Simulation summary

As measured, Si0.5Ge0.5 (alloy, amorphous) has an optical gap of 1.43 eV (film, hydrogenated a-Si,Ge:H, about 50 at.% Ge, magnetron sputtered, Tauc plot). When monoclinic GeSi (C2/m) is calculated with HSE06, the calculated least direct gap is 1.59 eV and the calculated band gap with spin-orbit coupling is 1.44 eV.
We ran r2SCAN+U on triclinic actinium copper iridium oxide AcCuIrO5 (P-1) and found that its field gradient Vzz (Cu) is -6.81 ×10²¹ V/m², its field gradient's asymmetry (Cu) is 0.57, its quadrupole coupling size (Cu) is 36.2 MHz, its highest NQR line (Cu) is 19.1 MHz, its field gradient Vzz (Ac) is -21.8 ×10²¹ V/m² and its field gradient's asymmetry (Ac) is 0.97.
When orthorhombic AlGa2RhSc3Sn2 (Amm2) is calculated with r²SCAN, the colour CIELAB (L*) is 75, the colour CIELAB (a*) is 1, the colour CIELAB (b*) is -2 and the colour CIELAB (C*) is 2.
When monoclinic thallium lanthanum titanium sulfide TlLaTiS4 (P21/m) is calculated with r2SCAN+rVV10, the field gradient Vzz (Ti) is -3.69 ×10²¹ V/m², the field gradient's asymmetry (Ti) is 0.10, the quadrupole coupling size (Ti) is 22.0 MHz and the highest NQR line (Ti) is 4.71 MHz.
When orthorhombic intermetallic PtSn (Pnma) is calculated with r²SCAN, the reflectance (450 nm) is 57 %, the reflectance (550 nm) is 61 %, the reflectance (633 nm) is 58 % and the reflectance (650 nm) is 57 %.
We ran r²SCAN on Y4PdBi (P21/m) and found that its calculated band gap is 0.00 eV.
When Hf3VRu2 (P4/mmm) is calculated with r²SCAN, the nearest neighbours (Hf–Ru) is 2.80 Å and the nearest neighbours (Hf–V) is 2.88 Å.
When tetragonal AsSeY (P4/nmm) is calculated with r²SCAN, the mean Bader basin volume (Y) is 14.7 Å³, the mean Bader basin volume (As) is 23.6 Å³ and the mean Bader basin volume (Se) is 28.6 Å³.
When triclinic C9H3F5O2 (P-1) is calculated with r2SCAN+rVV10, the electrons per atom (filled shells, C 2p) is 2.4, the band centre from the valence band top (filled shells, C 2p) is -5.46 eV, the electrons per atom (filled shells, H 1s) is 0.6, the band centre from the valence band top (filled shells, H 1s) is -6.01 eV, the electrons per atom (filled shells, O 2p) is 4.6 and the band centre from the valence band top (filled shells, O 2p) is -3.75 eV.
We ran r2SCAN+U on tetragonal lanthanum actinium copper oxide LaAcCuO4 (I4mm) and found that its volume is 14.1 Å³/atom.
When trigonal potassium uranium bromide K2UBr6 (P-31m) is calculated with r2SCAN+rVV10, the net moment is 0.22 μB/atom.
We ran HSE06 on monoclinic AsCs4H5O16Se3 (P21) and found that its calculated least direct gap is 5.85 eV and its calculated band gap with spin-orbit coupling is 5.85 eV.